Sn13Ge4 (space group Fd-3m, No. 227) by the study of doping limits (r2SCAN, against HSE06's band edges) -> p-type doping limit relative to the valence band maximum 0.00 eV, n-type doping limit below the conduction band minimum -1.04 eV
CsGe (space group P-43n, No. 218) by the study of doping limits (r2SCAN, against HSE06's band edges) -> p-type doping limit relative to the valence band maximum -0.06 eV, n-type doping limit below the conduction band minimum 0.19 eV, doping limit (lesser of n-type and p-type) -0.06 eV